First-principles data

a parallel bilayer of SnS2 on HfS2 sliding from AbC AbC to AbC BcA stacking, sites lettered from the bottom, anions in capitals, strained to a common lattice by optB86b-vdW (remark: not checked against measurements) → peak shear stress τ_max, sliding from the AbC AbC stacking 403 MPa